Computed values

Crystal; Method; Remark; Static dielectric constant
a-AlSiBOx (Al:Si:B = 68:25:7); r²SCAN; a learned potential made the glass; 6.85
a-Hf-Ba-O-N (cation ratio Hf:Ba = 68:32, N/(N+O) = 0.05); r²SCAN; a learned potential made the glass; 16.0
a-TaTiZrYOx (Ta:Ti:Zr:Y = 31:27:27:15); r²SCAN; a learned potential made the glass; 21.8
a-SiZnSrOx (Si:Zn:Sr = 54:34:12); r²SCAN; a learned potential made the glass; 7.24